Task: estimate the HISS result for Ti2PtNiAl2 (P-6m2).
Answer: calculated energy gap 0.00 eV

Q: What does r2SCAN+rVV10+SOC give for Mg2Pb2SnS5 (R3m)?
A: The calculated energy gap is 0.37 eV.

Q: What does HISS give for a (001) slab of Ca3VN3 (Cmcm) (7.5-Å-thick slab)?
A: The calculated energy gap is 0.95 eV.

Task: estimate the rev-vdW-DF2 result for a 2D sheet of TiSn2S6 (P-31m) (thickness of 2 layers).
Answer: calculated energy gap 0.49 eV

Task: estimate the vdW-DF3-opt2 result for a (100) slab of BaRh2Zn2 (I4/mmm) (6.7-Å-thick slab).
Answer: calculated energy gap 0.00 eV

Q: What does HSE06 give for a (111) slab of L12-ordered CoPt3 (11.1-Å-thick slab)?
A: The calculated energy gap is 0.00 eV.

Task: estimate the HISS+SOC result for a (11-20) slab of MgHfAs2 (R-3m) (5.7-Å-thick slab).
Answer: calculated energy gap 0.00 eV

Task: estimate the r2SCAN+rVV10 result for a (110) slab of V2Mn3Al (P4/mmm) (8.1-Å-thick slab) (remark: doubtful).
Answer: calculated energy gap 0.00 eV

Q: What does r2SCAN+D3(BJ)+SOC give for a (11-20) slab of IrB3 (P-6m2) (8.7-Å-thick slab)?
A: The calculated energy gap is 0.00 eV.

Task: estimate the HISS result for a (010) slab of ordered LiBr0.5I0.5 (Cm) (8.6-Å-thick slab).
Answer: calculated energy gap 5.93 eV

Q: What does vdW-DF-cx give for BaSrTiS4 (I4mm)?
A: The calculated energy gap is 0.00 eV.

Q: What does PBEsol give for TiTaNb2C3 (R3m)?
A: The calculated energy gap is 0.00 eV.

Q: What does r2SCAN give for a (10-10) slab of Sr2LaAg6 (P6/mmm) (7.1-Å-thick slab)?
A: The calculated energy gap is 0.00 eV.

Q: What does HSE12s give for a sheet of InGaSe2 (Pmma) (2 layers)?
A: The calculated energy gap is 2.12 eV.

Q: What does PBEsol+D3(BJ) give for Ga3AlBAs5 (Imm2)?
A: The calculated energy gap is 0.66 eV.

Task: estimate the r2SCAN result for a (110) slab of Rh4Cu (I4/m) (4.2-Å-thick slab).
Answer: calculated energy gap 0.00 eV

Q: What does RS-DDH give for ordered Na0.25Li0.75AuBr2 (R-3m)?
A: The calculated energy gap is 4.64 eV.

Task: estimate the evGW@r2SCAN result for Pb4MgS3Se2 (I4mm).
Answer: calculated energy gap 1.30 eV

Q: What does PBEsol give for NaYTl2Cl6 (R-3)?
A: The calculated energy gap is 4.00 eV.

Q: What does HSE06 give for a (110) film of Au2AgZn (about 10 Å thick, with In for the outermost Ag)?
A: The calculated energy gap is 0.00 eV.

Q: What does HSE06 give for a (110) film of TiAuZn2 (about 9 Å thick)?
A: The calculated energy gap is 0.00 eV.

Q: What does r2SCAN give for In2NSb (Pmc21)?
A: The calculated energy gap is 0.00 eV.

Q: What does HSE06 give for a (11-20) slab of CdInSbSe (R3m) (11.2-Å-thick slab)?
A: The calculated energy gap is 1.47 eV.

Q: What does HSE06 give for a (0001)-oriented film of Pt2Cu (approximately 13 Å thick)?
A: The calculated energy gap is 0.00 eV.

Task: estimate the HSE03 result for CaPbOPo (P4/nmm).
Answer: calculated energy gap 1.47 eV

Task: estimate the HSE06@PBE result for a (010) slab of ordered Mg0.5Zn0.5O (Pmc21) (5.6-Å-thick slab).
Answer: calculated energy gap 3.80 eV
As measured, Mg0.5Zn0.5O (alloy) has a band gap of 4.5 eV (film, metastable solid solution).

Task: estimate the r2SCAN+rVV10 result for Zr2CoNi (P21/m).
Answer: calculated energy gap 0.00 eV

Q: What does mTASK give for a 2D sheet of ZrSn2S6 (P-31m) (thickness of 3 layers)?
A: The calculated energy gap is 1.89 eV.

Task: estimate the PBEsol result for a (100) slab of CsAc2F7 (Cmmm) (11.6-Å-thick slab).
Answer: calculated energy gap 5.72 eV

Q: What does HSE06 give for Bi2Si2O7 (C2/m)?
A: The calculated energy gap is 3.50 eV.

Q: What does HSE06 give for Fe2Co (P-6m2)?
A: The calculated energy gap is 0.00 eV.

Task: estimate the HSE06 result for a (110) slab of Hf5Ru4Ni (P4/mmm) (4.5-Å-thick slab).
Answer: calculated energy gap 0.00 eV